Simulation summary

compound  space group  system  method  remark  E<sub>vac</sub> − E<sub>F</sub> [eV]  lab value
NiAs-type NiBi  P6<sub>3</sub>/mmc  (10-10) surface plane, 3.6 Å slab  DFT (r2SCAN)  -  4.64  -
Sn2TeSSe2  P2/m  sheet, 1 layer  PBE+D3(BJ)  doubtful  4.95  -
ZrNbC2  R-3m  (11-20) surface, 6.4 Å film  DFT-PBEsol  -  3.61  -
Mo2Cr  I4/mmm  (110) surface, 8.7 Å film  DFT (r2SCAN)  doubtful  4.68  -
HfTaS2Te2  #10  nanosheet, 2-layer slab  PBE+D3(BJ)  -  4.65  -
WTiSe<sub>4</sub>  -  two-dimensional crystal  WC  -  5.50  -
Nb<sub>2</sub>Mn  -  (0001)-oriented slab, ~11 Å slab cut parallel to {111} of the cubic parent structure, with Zr occupying the outermost Nb sites  DFT-PBEsol  -  2.80  -
RuIr  P-6m2  (11-20) surface plane, 9.5 Å slab  DFT-PBE  -  4.79  -
MnP  -  (001)-oriented slab, ≈9 Å thick, P → Te substitution at the outermost P sites  DFT-PBE  -  4.27  -
WMoSi<sub>4</sub>  C2/m  (100) surface plane, 7.8 Å slab  DFT-PBEsol  -  4.53  -
ScYN2  P4/mmm  (110) surface, 14.1 Å film  DFT-PBEsol  -  3.25  -
IrCuAl<sub>4</sub>  R-3m  (11-20) surface plane, 4.1 Å slab  DFT (r2SCAN)  -  4.53  -
HfTi<sub>2</sub>N<sub>3</sub>  I4/mmm  (110) surface plane, 8.7 Å slab  DFT-PBEsol  -  2.55  -
L10 CoNi  P4/mmm  (110) surface plane, 5.1 Å slab  DFT (LDA)  -  4.79  -
orthorhombic PtSi  Pnma  (100) surface plane, 8.4 Å slab  DFT-PBEsol  -  5.01  PtSi (Pnma): work function = 5.4 eV (300 K)
NiZn  -  (110) film, about 8 Å thick  BLYP  -  3.83  -